Calculated properties

Q: What does r2SCAN+rVV10 give for one H2O molecule in amorphous carbon hydrogenated to 36 at.% H (model composition C96H54) (at one cell's bottleneck, in a ring of 26 C atoms, centred 1.39 Å from the nearest atom of the undisturbed glass, closest contact H to H 1.83 Å, at the transition state) (remark: the glass is a bond-switching model; for the intact gas, which may also react with the glass)?
A: The q_Bader(molecule) is -0.04 e, the maximum bond length in the molecule is 0.971 angstrom, the greatest distance moved by any atom of the glass is 0.77 angstrom and the glass strain energy is 0.49 eV.

Q: What does r2SCAN+rVV10 give for one H2 molecule in hydrogenated amorphous silicon carbide (SiC:H) with 42% H (modelled as Si40C44H60) (at one cell's bottleneck, in a ring of 11 Si and 11 C atoms, centred 1.59 Å from the nearest atom of the undisturbed glass, closest contact H to H 1.66 Å, at the transition state) (remark: the glass is a bond-switching model)?
A: The q_Bader(molecule) is -0.03 e, the bond length r of the molecule is 0.740 angstrom, the greatest distance moved by any atom of the glass is 0.45 angstrom and the glass strain energy is 0.24 eV.

Q: What does r2SCAN+rVV10 give for one H2 molecule in Ta2O5 in non-crystalline form (saddle-point configuration at one amorphous cell's Ta5O5 ring bottleneck, nearest atom 1.48 Å from the center in the gas-free matrix, minimum penetrant–matrix distance H–O 2.12 Å) (remark: a learned potential made the glass)?
A: The q_Bader(molecule) is -0.01 e, the bond length r of the molecule is 0.735 angstrom, the greatest distance moved by any atom of the glass is 0.87 angstrom and the glass strain energy is 0.45 eV.

Q: What does r2SCAN+rVV10 give for one NH3 molecule in BPSG with an atomic ratio B:P:Si = 3:2:14 (modeled as Si28B6P4O75) (transition state of the bottleneck hop in one glass model, through a ring of 8 Si, 3 B, 1 P and 12 O, centred 2.08 Å from the closest atom of the undistorted host, tightest contact 1.91 Å from guest H to host O) (remark: the glass is a bond-switching model; a lower path may be missing)?
A: The q_Bader(molecule) is 0.04 e, the maximum bond length in the molecule is 1.024 angstrom, the greatest distance moved by any atom of the glass is 0.64 angstrom and the glass strain energy is 1.23 eV.

Task: estimate the r2SCAN+rVV10 result for one NO molecule in Si4O5N2 in non-crystalline form (at one cell's bottleneck, in a ring of 7 Si, 4 N and 3 O atoms, centred 1.99 Å from the nearest atom of the undisturbed glass, closest contact N to N 2.38 Å, at the transition state) (remark: a learned potential made the glass; the search can miss sites where the gas takes an electron or reacts).
Answer: q_Bader(molecule) -0.13 e, fraction of the free-molecule spin retained on the molecule 0.96, bond length r of the molecule 1.170 angstrom, greatest distance moved by any atom of the glass 0.61 angstrom and glass strain energy 0.41 eV

Task: estimate the r2SCAN+rVV10 result for one N2 molecule in amorphous SiOCN with 11 at.% H (Si40O40N18C10H14 model) (site of lowest insertion energy in one supercell, nearest atom of the unperturbed glass 3.18 Å from its center, tightest contact N–H 2.84 Å, thermal motion neglected) (remark: the glass is a bond-switching model; for the intact gas, which may also react with the glass).
Answer: q_Bader(molecule) 0.00 e, bond length r of the molecule 1.112 angstrom, greatest distance moved by any atom of the glass 0.03 angstrom and glass strain energy 0.00 eV

Task: estimate the r2SCAN+rVV10 result for one CO molecule in non-crystalline SiO2 with 1 mol of OH per 6 mol of Si (simulation cell Si36O75H6) (site of lowest insertion energy in one supercell, nearest atom of the unperturbed glass 3.06 Å from its center, tightest contact C–H 2.16 Å, thermal motion neglected) (remark: the glass is a bond-switching model).
Answer: q_Bader(molecule) 0.02 e, bond length r of the molecule 1.135 angstrom, greatest distance moved by any atom of the glass 0.96 angstrom and glass strain energy 0.11 eV

Q: What does r2SCAN+rVV10 give for one H2 molecule in Ga2O3 in non-crystalline form (saddle-point configuration at one amorphous cell's Ga5O5 ring bottleneck, nearest atom 1.58 Å from the center in the gas-free matrix, minimum penetrant–matrix distance H–O 1.95 Å) (remark: a learned potential made the glass; bonds of the glass change; for the intact gas, which may also react with the glass)?
A: The q_Bader(molecule) is -0.02 e, the bond length r of the molecule is 0.746 angstrom, the greatest distance moved by any atom of the glass is 0.85 angstrom and the glass strain energy is 0.95 eV.